W2Si (space group I4/mcm)
functional: DFT (r2SCAN)
theoretical density: 15.20 g/cm³
mean NN distance: 2.514 Å
cell parameter a: 5.945 Å
unit-cell edge length c: 4.893 Å
mean bond length between the W site and its 15 nearest neighbours: 2.911 Å

Sn2PtSSe5 (space group P3m1), at 6 GPa
functional: r2SCAN+rVV10
volume strain ε_V: -11.60 %

CuSc3As2Te2 (space group P-4m2)
functional: SevenNet-l3i5 (machine-learned potential)
Voigt–Reuss–Hill shear modulus: 6.43 GPa
Hill-averaged Young's modulus: 18.38 GPa
C11: 56.88 GPa
C12: 33.28 GPa
C13: 40.27 GPa
C33: 49.01 GPa

CuTe (space group P42/mnm)
functional: DFT (r2SCAN)
lowest optical-branch frequency at the BZ center (negative for an imaginary mode): 14.86 cm⁻¹

TaTiN2 (space group P31m)
functional: DFT (r2SCAN)
E_f: -1.49 eV/atom

SrCu2O2 (space group I41/amd), +0.5% biaxial strain in the (001) plane
functional: PET-OMAD-S (machine-learned potential)
strain energy per atom: 0.185 meV/atom
⟨σ_∥⟩ (tension positive): 0.413 GPa

TaMoS3Te (space group P3m1)
functional: optB86b-vdW
remark: doubtful
E_f: -0.83 eV/atom

Ga3AlN3P (space group P3m1)
functional: DFT (r2SCAN)
remark: without LO-TO splitting
highest-frequency Γ mode without LO–TO splitting: 737 cm⁻¹

Li2GaVO4 (space group I-4)
functional: LDA+U
electron effective mass: 0.89 m0

Na2In4I3Cl3 (space group C2)
functional: WC
remark: doubtful: it includes the strain energy of another functional's geometry
NaIn2I3–NaIn2Cl3 mixing energy (Immm endmembers as reference): -11.99 meV/atom

Li2TiTeO6 (space group Fm-3m)
functional: mBEEF
strong-absorption onset (α = 10 μm⁻¹): 3.655 eV
R at 589 nm: 14.23 %
RI at 589 nm: 2.212
589 nm extinction coefficient: 0.000
RI at 193 nm: 1.669
193 nm extinction coefficient: 0.773

Rh3AuAl4 (space group P4/mmm)
functional: PET-OMat-S (machine-learned potential)
Voigt–Reuss–Hill shear modulus: 64.81 GPa
Hill-averaged Young's modulus: 171.5 GPa
C11: 270.8 GPa
C12: 106.5 GPa
C13: 123.7 GPa
C33: 208.9 GPa

Ba2MgZnAl (space group Cm)
functional: DFT (PBEsol)
density of electronic states g(E) within roughly 0.4 eV on either side of the Fermi level: 0.754 states/eV per atom
highest Gamma-point phonon wavenumber of the calculated cell: 274.3 cm⁻¹
Ba2Zn2Al–Ba2Mg2Al mixing energy (Immm endmembers as reference): 11.58 meV/atom

Ti2TaPb (space group P4/mmm)
functional: hybrid DFT (HSE06)
theoretical band gap E_g: 0.00 eV

rutile IrO2, sheared by +2.25% between the [100] and [001] axes
functional: hybrid DFT (HSE06)
theoretical band gap E_g: 0.00 eV
measured: unstrained IrO2 (rutile, P42/mnm): band gap 0 eV (metallic, no gap)

LiHg2TlTe2Se2 (space group C2)
functional: MACE-MPA-0 (machine-learned potential)
V/N: 32.6 Å^3/atom